Computed values

When O diffusion along the Σ11 (113)[1-10] symmetric tilt grain boundary in bcc Mo is calculated with RPBE (remark: the same calculation in r2SCAN missed its lab check), the segregation energy referenced to the solute's lowest-energy site in bulk Mo (negative values favor segregation) is -2.26 eV.